DFT results

## otherwise H-saturated Si(001)(2×1) containing rebonded SB steps, reaction SiH3CH3(g) → SiH3* + CH3* (dissociative adsorption) at the two atoms of the upper terrace's last dimer (bare Si and bare Si), periodic surface cell, 4.73 nm²
HSE06-D3(BJ)//r2SCAN+rVV10 results
remark: not checked against measurements; a bare dimer is flat rather than buckled in some state
pre-reaction adsorption energy, negative when bound: -0.44 eV
reaction energy with the separated reactants as the zero of energy, to the product: -2.40 eV

## amorphous SiO2 (4.1 F nm⁻²), etch step (*O)SiF3 + F(g) → *O• + SiF4(g) (F• breaking the last Si-O back bond, from the Si side; once the site has reacted with 1 HF), initial bond lengths at one Si site: Si–F 1.56, 1.56, 1.57 Å, Si–O 1.60 Å, cell area 1.45 nm²
r2SCAN+rVV10 results
remark: not checked against measurements; one patch of a glass that a learned potential made; one site of one small amorphous model; the surface is metastable, as it has a lower form
binding energy of the reactant on the surface before reaction (negative if bound): -0.30 eV
ΔEr from isolated reactants to desorbed products: -0.72 eV
E(adsorbed products) − E(separated reactants): -1.00 eV
desorption energy of the gaseous reaction product: 0.28 eV

## beta-Si3N4 (0001) surface, 6.0 NH2/nm² + 6.0 NH/nm², reaction N-H* + VO(OiPr)3 → N-VO(OiPr)2* + iPrOH (first ligand exchange), periodic surface cell, 1.50 nm²
RPBE//r2SCAN+rVV10 results
remark: not checked against measurements
pre-reaction adsorption energy, negative when bound: 0.33 eV
reaction energy after desorption of the gaseous product, relative to the separated reactants: 0.60 eV
reaction energy excluding product desorption (separated reactants to adsorbed products): 0.83 eV
energy cost of desorbing the gaseous product from the surface: -0.24 eV